Simulation summary

Within GGA-PBEsol, the band of the antisymmetric C-H stretch of CH3 bonded to N (the lower in wavenumber of 2 such; 6 modes per cell) at the reacting site after the step O-Mo(NMe2)3* → O-MoH(NMe2)2* + MeN=CH2 (earlier: Mo(NMe2)4 binds at O-H and loses NMe2 as HNMe2) on hydroxylated α-cristobalite SiO2(101) (single silanols, 4.9 OH/nm²) (1.6 nm² supercell) (remark: not checked against measurements; the product may have lower forms) is found to have a surface-normal component of the infrared intensity per cell of 73 km/mol. The band of the C-H stretch of CH3 bonded to Al and Ru (the lower in wavenumber of 2 such; one mode per cell) at the reacting site after the step AlMe3 → AlMe2* + Me* on O/Ru(0001) at θ = 1/4 ML, hcp hollow sites, (2×2) (1.0 nm² supercell) was studied in rev-vdW-DF2 (remark: not checked against measurements; the product may have lower forms), where its surface-normal component of the infrared intensity per cell equals 1.4 km/mol. Within r²SCAN+rVV10, the band of the antisymmetric deformation of CH3 bonded to In and Mo (the lower in wavenumber of 2 such; one mode per cell) at the reacting site after the step InMe3 → InMe2* + Me* on bare Mo(110) (1.1 nm² cell) (remark: not checked against measurements; the product may have lower forms) is found to have a surface-normal component of the infrared intensity per cell of 0.1 km/mol. The band of the Mo-F stretch of F bonded to Al and Mo (mixed with the Al-F stretch of F bonded to Al and Mo; the highest in wavenumber of 3 such; one mode per cell) at the reacting site after the step MoF6 → MoF5* + F* on pristine Al(111) (1.1 nm² supercell) was studied in rev-vdW-DF2 (remark: not checked against measurements; the product may have lower forms), where its surface-normal component of the infrared intensity per cell equals 0.0 km/mol. The band of the C-C stretch of CH3 bonded to C (mixed with the N-C stretch of CH2 bonded to C and N; the lower in wavenumber of 2 such; 2 modes per cell) at the reacting site after the step N-H* + Hf(NEtMe)4 → N-Hf(NEtMe)3* + HNEtMe on Si(100)-(2×1) surface made up of H–Si–Si–NH2 dimers with all NH2 groups on one side of the row (1.2 nm² supercell) was studied in GGA-PBEsol (remark: not checked against measurements; the product may have lower forms), where its surface-normal component of the infrared intensity per cell equals 0.1 km/mol. The band of the O-H stretch of weakly hydrogen-bonded OH bonded to Al (one mode per cell) at the reacting site after the step O-H* + Hf(NMe2)4 → O-Hf(NMe2)3* + HNMe2 on AlN(10-10) with all Al on-top sites singly occupied by OH and all N on-top sites by H (0.9 nm² supercell) was studied in GGA-PBEsol (remark: not checked against measurements; the product may have lower forms), where its surface-normal component of the infrared intensity per cell equals 43 km/mol. The band of the symmetric N-C stretch of CH3 bonded to N (one mode per cell) at the reacting site after the step SiMe3(NMe2) → SiMe3* + NMe2* on bare GaAs(110) (1.4 nm² cell) was studied in GGA-PBEsol (remark: not checked against measurements; the product may have lower forms), where its surface-normal component of the infrared intensity per cell equals 14 km/mol. The band of the rock of CH2 bonded to C and Zn (one mode per cell) at the reacting site after the step O-SiMe3* + ZnEt2 → O-ZnEt* + SiMe3Et (earlier: SiMe3(NMe2) binds at O-H and loses NMe2 as HNMe2) on hydroxyl-covered (0001) face of alpha-Al2O3 with 15.3 bridged OH groups/nm² (1.4 nm² supercell) was studied in rev-vdW-DF2 (remark: not checked against measurements; the product may have lower forms), where its surface-normal component of the infrared intensity per cell equals 14 km/mol. The band of the Ge-H stretch of GeH bonded to three Ge (the higher in wavenumber of 2 such; 2 modes per cell) at the reacting site after the step Ge-H* + SiMe3(NMe2) → Ge-SiMe3* + HNMe2 on Ge(111), with one H on each top Ge atom (1.2 nm² cell) was studied in r²SCAN+rVV10 (remark: not checked against measurements; the product may have lower forms), where its surface-normal component of the infrared intensity per cell equals 43 km/mol. Within rev-vdW-DF2, the band of the Ga-O stretch of OH bonded to Ga (one mode per cell) at the reacting site before the step O-H* + Si2Cl6 → O-Si(SiCl3)Cl2* + HCl (SiCl3 = trichlorosilyl) on amorphous InGaZnO4 slab bearing 6.9 OH per square nanometer of surface (1.2 nm² supercell) (remark: not checked against measurements; one small patch, and a learned potential made the glass) is found to have a surface-normal component of the infrared intensity per cell of 21 km/mol. The band of the scissor of NH2 bonded to Si (2 modes per cell) at the reacting site after the step N-H* + Si(nPr)(OMe)3 → N-Si(nPr)(OMe)2* + MeOH on β-Si3N4(0001) functionalized with NH2 at 6.0/nm² and NH at 6.0/nm² (1.5 nm² supercell) was studied in GGA-PBEsol (remark: not checked against measurements; the product may have lower forms), where its surface-normal component of the infrared intensity per cell equals 27 km/mol. Within r²SCAN+rVV10, the band of the antisymmetric C-H stretch of CH3 bonded to Si (6 modes per cell) at the reacting site after the step SiMe3(NMe2) → SiMe3* + NMe2* on W(110) with 0.5 ML O in threefold hollows, (2×1) (1.1 nm² supercell) (remark: not checked against measurements; the product may have lower forms) is found to have a surface-normal component of the infrared intensity per cell of 16 km/mol. Within r²SCAN+rVV10, the band of the O-H stretch of OH bonded to three Ti (3 modes per cell) at the reacting site before the step O-H* + MoO2Cl2 → O-MoO2Cl* + HCl on TiN(111) with a full layer of O on the sites of the next N layer and H on one O in three (0.9 nm² supercell) (remark: not checked against measurements; an idealized termination) is found to have a surface-normal component of the infrared intensity per cell of 130 km/mol. Within GGA-PBEsol, the band of the bend of OH bonded to Hf and Zr (mixed with the Hf-O stretch of OH bonded to Hf and Zr; the lower in wavenumber of 2 such; one mode per cell) at the reacting site after the step O-H* + HfCl4 → O-HfCl3* + HCl on hydroxylated monoclinic ZrO2(-111) (bridging OH density 4.5 nm⁻²) (1.3 nm² supercell) (remark: not checked against measurements; the product may have lower forms; rough, from few k-points) is found to have a sum of the two in-plane components of the infrared intensity per cell of 78 km/mol. The band of the bend of IrH bonded to 9 Ir and Si (the higher in wavenumber of 2 such; one mode per cell) at the reacting site after the step SiH3* → SiH2* + H* (earlier: SiH4 dissociates at its bond to H) on pristine Ir(111) (1.0 nm² supercell) was studied in rev-vdW-DF2 (remark: not checked against measurements; one H had left the Si atom beforehand, which the equation doesn't show; the product may have lower forms), where its surface-normal component of the infrared intensity per cell equals 0.3 km/mol. Within rev-vdW-DF2, the band of the O-H stretch of hydrogen-bonded OH bonded to two Hf (the lower in wavenumber of 2 such; one mode per cell) at the reacting site after the step N-H* + HfCl4 → N-HfCl3* + HCl on aminated monoclinic HfO2(001) covered with bridging NH2 (3.8 per nm²) and bridging OH (3.8 per nm²) (1.1 nm² supercell) (remark: not checked against measurements; the product may have lower forms) is found to have a surface-normal component of the infrared intensity per cell of 1.2 km/mol.